First-principles data

Within rev-vdW-DF2, the band of the antisymmetric deformation of CH3 bonded to Pt (mixed with the bend of CH bonded to two C and Pt; 6 modes per cell) at the reacting site after the step Pt(MeCp)Me3 → C9H15Pt* + H* (Pt(MeCp)Me3 dissociates at a C-H bond of the ring's methyl) on Ru(0001) surface with a (2×2) overlayer of O in hcp hollows at 0.25 ML coverage (1.0 nm² cell) (remark: not checked against measurements; the product may have lower forms) is found to have an IR intensity per cell with the field normal to the surface of 6.1 km/mol. The band of the Si-O stretch of OH bonded to Si (the higher in wavenumber of 2 such; one mode per cell) at the reacting site before the step O-H* + O-HfI3* → (O)2HfI2* + HI (earlier: HfI4 binds at O-H and loses I as HI) on amorphous SiO2 with 4.1 OH per nm² (1.5 nm² cell) was studied in r2SCAN+rVV10 (remark: not checked against measurements; one small patch, and a learned potential made the glass), where its IR intensity per cell with the field normal to the surface equals 4.5 km/mol. The band of the Al-O stretch of OH bonded to two Al (mixed with the bend of OH bonded to two Al; the lower in wavenumber of 2 such; one mode per cell) at the reacting site after the step O-H* + Hf(MeCp)2Me(OMe) → O-Hf(MeCp)2(OMe)* + CH4 on α-Al2O3(0001) (hydroxylated, bridging OH: 15.3 nm⁻²) (1.4 nm² cell) was studied in r2SCAN+rVV10 (remark: not checked against measurements; the product may have lower forms; less sure, as it couples to atoms that were held), where its IR intensity per cell with the field normal to the surface equals 5.5 km/mol. The band of the antisymmetric deformation of GeH3 bonded to Si (4 modes per cell) at the reacting site after the step Ge2H6(g) → GeH3* + GeH3* (at two top atoms that face each other across a trough (bare Si and bare Si)) on otherwise H-terminated Si(110) (1.3 nm² cell) was studied in rev-vdW-DF2 (remark: not checked against measurements; the product may have lower forms), where its IR intensity per cell with the field normal to the surface equals 2.4 km/mol. Within rev-vdW-DF2, the band of the wag of NH2 bonded to N (one mode per cell) at the reacting site after the step N-MoF5* + N2H4 → N-MoF4(NHNH2)* + HF (earlier: MoF6 binds at N-H and loses F as HF; one surface proton had also moved) on β-Si3N4(0001) with 6.0 NH2 and 6.0 NH per nm² (1.5 nm² cell) (remark: not checked against measurements; the product may have lower forms) is found to have an IR intensity per cell with the field normal to the surface of 130 km/mol. Within PBEsol, the band of the bend of OH bonded to two Hf (the highest in wavenumber of 6 such; one mode per cell) on HfO2 (amorphous, surface OH: 6.7 nm⁻²) (1.2 nm² cell) (remark: not checked against measurements; one small patch, and a learned potential made the glass) is found to have an IR intensity per cell with the field normal to the surface of 2.3 km/mol. The band of the antisymmetric deformation of CH3 bonded to N (the higher in wavenumber of 2 such; 2 modes per cell) at the reacting site before the step NMe2* + H* → HNMe2 (earlier: HNMe2 dissociates at a bond to H) on bare (110)-oriented Mo (1.1 nm² cell) was studied in r2SCAN+rVV10 (remark: not checked against measurements), where its IR intensity per cell with the field normal to the surface equals 8.1 km/mol. The band of the bend of OH bonded to two Zn (one mode per cell) at the reacting site after the step O-H* + TiCl4 → O-TiCl3* + HCl on InGaZnO4 (amorphous, surface OH: 6.9 nm⁻²) (1.2 nm² cell) was studied in PBEsol (remark: not checked against measurements; one small patch, and a learned potential made the glass; the product may have lower forms), where its IR intensity per cell with the field normal to the surface equals 0.2 km/mol.